[DFT (PBE)] Cs2S3 in No. 36: calculated energy band gap = 1.36 eV